DFT results

rev-vdW-DF2 run on MoSeTe in P-6m2, -1% biaxial strain in the (0001) plane finished: energy relative to the unstrained structure = 2.749 meV per atom, average in-plane stress (tensile positive) = -1.861 GPa
B3LYP run on potassium chromium disulfide in R-3m finished: magnetic moment per atom = 0.8 Bohr magnetons per atom